{"compound": "hafnon (HfSiO4)", "system": "P_{Si}–V_{O}, charge -3, C1 symmetry, local vibrational mode: the only one, mainly a stretch of O-P, in a phonon gap", "method": "PBEsol at r2SCAN's lattice", "remark": "its lab check passed, but had no case like this; may lie within the host's longitudinal optical band", "harmonic frequency ω [cm⁻¹]": 691}
{"compound": "t-phase HfO2 (P42/nmc) with 6.25% Tb (cation-site basis) and 1.56% compensating O vacancies (O-site basis)", "system": "no applied stress, one SQS realization with cell contents Hf30Tb2O63", "method": "r2SCAN+rVV10", "effective number of nearest neighbors of Tb": 7.8, "average bond length of Tb [angstrom]": 2.332, "effective number of nearest neighbors of Hf": 6.7, "average bond length of Hf [angstrom]": 2.141, "effective number of nearest neighbors of O": 3.4, "average bond length of O [angstrom]": 2.151}
{"compound": "amorphous indium gallium oxide with an atomic In:Ga ratio of 3:1", "system": "In atom (bonded to 5 O; to 6 O without the defect; 2.82 Å from the defect) at interstitial H (charge -1; as a hydroxyl; nearest metals In at 2.4 Å, In at 2.6 Å, In at 2.8 Å, In at 2.8 Å and In at 3.5 Å)", "method": "HSE06 on r2SCAN geometries", "remark": "such values missed their lab check, which had only other elements; a learned potential made the glass; it may ionize in a larger cell; metals trap two of the electrons, and in HSE06 such forms are almost never as stable as charge +1; includes a lasting rearrangement of the glass", "C_Q (e²qQ/h) of ¹¹⁵In [MHz]": 178}
{"compound": "the gas-phase protolysis Mo(CH2CHCH2)Cp(CO)2 + (CH3)3CNH2 → Mo((CH3)3CNH)Cp(CO)2 + CH3CHCH2", "method": "transition-state theory with Eckart tunneling on PBE0-D3(BJ)//ωB97X-D3(BJ)", "remark": "the same calculation in ωB97M-V missed its lab check on rates", "log10 k_HPL at 100 °C (k in cm³/molecule/s)": -31.8, "log10 k_HPL at 200 °C (k in cm³/molecule/s)": -28.4, "log10 k_HPL at 300 °C (k in cm³/molecule/s)": -26.2, "log10 k_HPL at 400 °C (k in cm³/molecule/s)": -24.6}
{"compound": "ZnO", "system": "Mg_{i}, charge state +2, free-carrier scattering neglected, defect concentration 1 × 10²⁰ cm⁻³, T = 300 K, RTA", "method": "HSE06 (partly with r2SCAN force constants) + T-matrix and Boltzmann transport", "remark": "the same calculation in r2SCAN missed its lab check on dopants that give free carriers; the defect's scattering is probably a little low; rough, as an atom is too loosely held to be harmonic", "frequency below which phonons carry 50% of the heat [THz]": 1.9, "phonon MFP Λ at κ_cum/κL = 50% [nm]": 130}
{"compound": "polar orthorhombic (Pca21) HfO2 with Be on 3.12% of the cation sites and compensating vacancies on 1.56% of the O sites", "system": "(001) film at -2% biaxial strain, one quasi-random Hf31BeO63 cell, uniform polarization reversal with oxygen crossing the cation planes, through Pbcm", "method": "r2SCAN meta-GGA", "remark": "not checked against measurements", "energy barrier to polarisation reversal, ΔEb [meV per formula unit]": 160.3, "energy of the switched state relative to the initial state, with the dopant sites unchanged [meV per formula unit]": 12.8, "Ps = ΔP/2 along the c axis [μC/cm²]": 70.7}
{"compound": "gaseous Ge(NH2)(dmamp)", "system": "name: amido(1-dimethylamino-2-methyl-2-propoxo)germanium", "method": "PBE0-D3(BJ)//ωB97X-D3(BJ)", "remark": "not checked against measurements; the ion is at best metastable", "VDE of the anion after isomerisation [eV]": 0.65}
{"compound": "fourth transition state in the aqueous oxidation of the Ge-Si bond of Ge(SiH3)(OH)2-SiH3 (a cluster model of SiGe) by H2O2", "system": "6 further explicit waters, etchant at 1 mol/L, multistep oxidation; at this point: Ge-O forms, O-O breaks and 2 H transfers", "method": "ωB97M-V/SMD//B3LYP-D4", "Wiberg bond order between the central Ge and the leaving Si": 0.35, "IAO-derived charge of the germanium center [e]": 0.58, "IAO atomic charge on the departing Si atom [e]": 0.86, "WBI of the forming Ge–O bond": 0.13}
{"compound": "monoclinic HfO2", "system": "In_{Hf}–Nb_{Hf}, most favourable atomic arrangement for each defect charge", "method": "DD-r2SCAN", "remark": "the supercell may bias an open shell's anisotropy; not checked against measurements", "lowest eigenvalue of the elastic dipole tensor in charge state -1, with the Fermi level at the VBM (positive for lattice expansion) [eV]": 0.2, "median eigenvalue of Pij for q = -1 and EF = Ev (positive = lattice expansion) [eV]": 2.9, "highest principal component of the elastic dipole tensor, P_max (charge state -1, Fermi level at the valence band maximum, positive for expansion of the host) [eV]": 5.6}
{"compound": "reaction Cu(hfac)2* → Cu(hfac)* + hfac* on Al-terminated θ-CuAl2(001) precovered with 21.9 Cu per nm²", "system": "1.83 nm² cell, hfac: hexafluoroacetylacetonate", "method": "harmonic transition-state theory on RPBE//rev-vdW-DF2", "remark": "the surface itself rearranges; the layer rearranges into a lower form than its reference; it may split as it lands; counts from the reactant's rearranged layer; the layer is metastable; only an estimate, as no saddle converged; may be too fast, as any rise to the separated fragments isn't counted", "log10 of the forward rate constant in s⁻¹ at 200 °C": 2.2, "log10 of the forward rate constant in s⁻¹ at 300 °C": 3.9, "log10 of the forward rate constant in s⁻¹ at 400 °C": 5.2}
{"compound": "amorphous As2Se3", "system": "reaction Se-Se + H2O → Se-OH + H-Se of one molecule with one Se-Se bond, at one 2.36 Å bond picked as typical, with the attacked Se bonded to 1 Se and 1 As, and the leaving Se to 1 Se and 1 As at an angle of 108° to the bond, at the transition state", "method": "r2SCAN+rVV10", "remark": "a learned potential made the glass; the highest of 2 saddles", "Bader effective charge of the Se being attacked [e]": 0.21, "Bader effective charge of the departing Se atom [e]": 0.05, "net Bader charge on the reacting molecule's O [e]": -1.10, "AIM charge on the hydrogen atom being transferred [e]": 0.15}
{"compound": "gas-phase dissociative ionization e⁻ + TaCl3(NMe2) → TaCl2(NMe2)⁺ + Cl + 2 e⁻", "method": "CCSD(T)//ωB97X-D3(BJ)", "remark": "not checked against measurements", "thermodynamic threshold energy at 0 K [eV]": 10.99}
{"compound": "zinc-blende CdTe", "space_group": "F-43m", "system": "vacancy of Te, net spin 1 μB at charge +1 and 0 μB at charge 0", "method": "HISS", "remark": "one charge is never the lowest (negative U); one vibration describes it poorly; from an extrapolated curve; such barriers missed their lab check, and real ones can be far lower", "classical activation energy for hole capture at charge 0, from the CC diagram [eV]": 0.01}
{"compound": "zinc-blende InP", "space_group": "F-43m", "system": "N on P's site next to a vacancy of P, charge 0, spin 1/2, about C1 symmetry, nucleus: P with 4 In at 2.54 to 2.58 Å, 6.64 Å from the atom with the most spin", "method": "DD-PBE0 on HSE06 geometries", "remark": "this charge is never the stable one", "Voronoi spin population of the atom [electrons]": 0.024}
{"compound": "single oxygen atom on the (110) face of iridium", "method": "transition-state theory on r2SCAN+rVV10 with PBEsol's prefactor", "remark": "this method missed its lab check on barriers; the program warned about an electronic state; the slab's magnetism may be an artefact", "single-path hopping rate in the second most favourable direction at 25 °C [s⁻¹]": 2e-07, "single-path hopping rate in the second most favourable direction at 100 °C [s⁻¹]": 0.0019, "single-path hopping rate in the second most favourable direction at 250 °C [s⁻¹]": 66, "single-path hopping rate in the second most favourable direction at 400 °C [s⁻¹]": 22000}
{"compound": "FE-phase HfO2 (Pca21) with [La] = 12.5% of cation sites, compensating [V_O] = 3.12% of O sites and the dopants filling consecutive cation c-planes one by one", "system": "no external stress, supercell composition Hf28La4O62", "method": "HSE06 hybrid DFT", "remark": "not checked against measurements; the polar phase is strongly distorted", "mean electronic dielectric constant": 4.36}
{"compound": "GaN with dual cation substitution by Mg (16.7%) and Ti (16.7%) in the layered-hexagonal (h-BN-type) phase, layers held planar", "system": "epitaxially strained to the (0001) plane of the wurtzite phase at -2% biaxial strain, single Ga32Mg8Ti8N48 SQS", "method": "r2SCAN meta-GGA", "remark": "not checked against measurements", "a [angstrom]": 3.170, "c [angstrom]": 5.153}
{"compound": "reaction in which H2O2 keeps its own O–O bond while splitting the Sn–O bond of SnF3–OSi(OH)3 (a cluster model of tin silicate) in water", "system": "explicit solvation by 3 further H2O, 1 mol dm⁻³ etchant, mechanism in which the metal first coordinates the new ligand", "method": "PBE0-D3(BJ)/SMD//B3LYP-D4", "remark": "this method missed its lab check; includes the metal's uptake of water; the metal may hold too few waters; forms with a further bridge, which can be much lower, were left out", "ΔG(separated reactants → product complex) at 25 °C [kJ mol⁻¹]": -89.0}
{"compound": "amorphous oxide with a metal composition of In:Ga:Zn = 1:2:1", "system": "O atom (of those within 4 Å) whose 1s level changes most at an O vacancy (charge +2)", "method": "LAK with a full core hole on r2SCAN geometries", "remark": "such values missed their lab check; a learned potential made the glass; some sites aren't minima in HSE06; some sites include a lasting rearrangement of the glass", "chemical shift of the O K-edge NEXAFS onset from the same atom's defect-free value, mean across the 6 sites with 2 Ga and 1 Zn in the first coordination shell [eV]": -0.25, "chemical shift of the O K-edge NEXAFS onset from the same atom's defect-free value, mean across the 3 sites with 2 Ga and 2 Zn in the first coordination shell [eV]": -0.24, "edge-onset shift of the O K-edge X-ray absorption, same atom with versus without the defect, mean over 3 sites bonded to 3 Ga [eV]": -0.10, "chemical shift of the O K-edge NEXAFS onset from the same atom's defect-free value, mean across the 3 sites with 2 In and 1 Ga in the first coordination shell [eV]": -0.44, "chemical shift of the O K-edge NEXAFS onset from the same atom's defect-free value, mean across the 3 sites with 1 In and 2 Ga in the first coordination shell [eV]": -0.22, "mean O K-edge threshold shift with respect to the defect-free structure at the same site, 4 sites bonded to 1 In, 2 Ga and 1 Zn [eV]": -0.15}
{"compound": "O vacancy near the amorphous Y2O3/amorphous SiO2 interface", "system": "within a-Y2O3, 2.7 Å beyond interface 1, first shell of 4 Y", "method": "HISS", "remark": "one site in one model; the glass itself may hold the carrier; not converged with the cell's size; the same calculation in HSE06 missed its lab check", "thermodynamic charge-state transition energy (-1/-2) measured from the valence band top of amorphous Y2O3 [eV]": 5.68}
{"compound": "bare beta-Ga2O3(010)", "system": "ligand transfer O* + NbCl5 → O-NbCl4* + Cl*, which hands Cl to a top Ga atom (originally bonded to 3 O), 1.37 nm² surface cell", "method": "rev-vdW-DF2//r2SCAN+rVV10", "remark": "not checked against measurements; a barrierless path may exist; a higher saddle may lie on the way; includes a rearrangement of the surface; the surface is metastable, as it has a lower form", "activation energy of the reverse reaction [eV]": 0.79}
{"compound": "amorphous SiO2 with 4.1 OH groups/nm²", "system": "N atom (in C16H41HfN4; bonded to 2 C and Hf; N-C 1.45 to 1.46 Å, N-Hf 2.08 Å; one of 2 alike) of reacted Hf(NEt2)4 (turned into C16H41HfN4 (with H from the slab, on O)), surface coverage 0.34 nm⁻²", "method": "HSE06 ΔSCF on r2SCAN+rVV10 geometries", "remark": "not checked against measurements; one small patch, and a learned potential made the glass; the surface is metastable, as it has a lower form; other products may be lower", "N 1s core-level shift (CLS) vs. N bonded to 2 C and Hf in gas-phase TDEAH [eV]": -0.18}
{"compound": "C diffusion into the Ni/Si-terminated NiSi(010) surface", "system": "lattice setting b < a < c, 1.7 × 10¹⁴ C atoms/cm², initial state the most stable site at depth ≤ 2.15 Å, final state the most stable site at depth 2.15–4.3 Å", "method": "BEEF-vdW on rescaled rev-vdW-DF2 geometries", "remark": "not checked against measurements; a host atom moved far off its site; the saddle leads to a state with a displaced host atom", "energy barrier for the entire pathway, neglecting zero-point vibrational energy [eV]": 1.61}
{"compound": "zinc-blende SiC", "system": "C_{Si}–C_{Si}, 3C polytype, charge +2, Cs symmetry, local vibrational mode: the 2nd highest of 6", "method": "HSE06 at r2SCAN's lattice", "remark": "the structure may be metastable in r2SCAN; may lie within the host's longitudinal optical band", "harmonic frequency ω [cm⁻¹]": 1049}